Calculated properties

Q: What does r²SCAN+rVV10 give for FeY2Br2 (space group P2_1/m)?
A: The formation energy from the elements is -1.10 eV atom⁻¹.

Task: estimate the r2SCAN result for IrFeGeAs (space group P2_1/m).
Answer: formation energy from the elements -0.17 eV atom⁻¹

Q: What does r2SCAN give for SnBa2As2S6 (space group P-3)?
A: The formation energy from the elements is -1.09 eV atom⁻¹.

Task: estimate the r²SCAN+rVV10 result for ClF (space group P2_1/c).
Answer: formation energy from the elements -0.49 eV atom⁻¹

Task: estimate the r2SCAN result for HfRuRh2 (space group P3121).
Answer: formation energy from the elements -0.57 eV atom⁻¹

Task: estimate the PBE result for AgPt2Sm2 (space group P4/mbm).
Answer: formation energy from the elements -0.93 eV atom⁻¹

Task: estimate the r²SCAN+rVV10 result for PbF2 (space group P6_3/mmc).
Answer: formation energy from the elements -2.50 eV atom⁻¹
As measured, PbF2 (orthorhombic, Pnma) has a formation enthalpy of -2.294 eV/atom.

Task: estimate the r2SCAN result for PdK2TeO5 (space group Cmcm).
Answer: formation energy from the elements -1.34 eV atom⁻¹